DFT results

Calculations on Mo7Ge [Pm-3] with r²SCAN+SOC yield a near-Fermi-level density of states (DOS, window half-width ≈ 0.2 eV) of 0.734 states/eV per atom.
With DFT (PBEsol), we obtain for Cr2MoVN4 [P3m1, trigonal] (+1.6% (0001) biaxial strain) a near-Fermi-level density of states (DOS, window half-width ≈ 0.2 eV) of 0.553 states/eV per atom, a strain energy Es of 9.713 meV per atom and a mean in-plane stress (negative in compression) of 11.17 GPa.
With r2SCAN meta-GGA, we obtain for Sr4Zn [Pm-3m, cubic] (remark: doubtful) a near-Fermi-level density of states (DOS, window half-width ≈ 0.2 eV) of 1.570 states/eV per atom.
With optB86b-vdW, we obtain for Ti2AlN MAX phase (-0.5% (0001) biaxial strain) a near-Fermi-level density of states (DOS, window half-width ≈ 0.2 eV) of 0.469 states/eV per atom, a strain energy Es of 0.769 meV per atom and a mean in-plane stress (negative in compression) of -1.697 GPa.
Calculations on TiTa2Mo [F-43m, cubic] (in the TiV2Mo lattice) with DFT-LDA yield a near-Fermi-level density of states (DOS, window half-width ≈ 0.2 eV) of 1.091 states/eV per atom and a Fermi-surface average of vF of 5.831 10⁵ m/s.
With r2SCAN meta-GGA, we obtain for Nb2GaC MAX phase [P6_3/mmc, hexagonal] ((11-20) biaxial strain, ε∥ = +2.4%, ε⊥ = 0) a near-Fermi-level density of states (DOS, window half-width ≈ 0.2 eV) of 0.442 states/eV per atom, a strain energy Es of 21.66 meV per atom and a mean in-plane stress (negative in compression) of 9.429 GPa.
With r2SCAN meta-GGA, we obtain for HfTaNi2Ge4 [P4mm] (remark: doubtful: the cells may be in different spin or electronic states, so their differences needn't come from the stated change) a near-Fermi-level density of states (DOS, window half-width ≈ 0.2 eV) of 0.758 states/eV per atom.
With MS-B86bl, we obtain for Ti4C5 [I4/m] a near-Fermi-level density of states (DOS, window half-width ≈ 0.2 eV) of 0.350 states/eV per atom.
With DFT (PBEsol), we obtain for VB2 [R-3m, rhombohedral] a near-Fermi-level density of states (DOS, window half-width ≈ 0.2 eV) of 0.189 states/eV per atom.
Calculations on Hf3ZrCN3 [Pm-3m, cubic] with DFT-LDA yield a near-Fermi-level density of states (DOS, window half-width ≈ 0.2 eV) of 0.269 states/eV per atom.
With DFT-LDA, we obtain for BaAl2Si2 [P-3m1, trigonal] a near-Fermi-level density of states (DOS, window half-width ≈ 0.2 eV) of 0.207 states/eV per atom.
Calculations on In2Ga3AsBi4 [Imm2, orthorhombic] (in the In2Ga3AsSb4 lattice) with r2SCAN meta-GGA yield a near-Fermi-level density of states (DOS, window half-width ≈ 0.2 eV) of 0.052 states/eV per atom.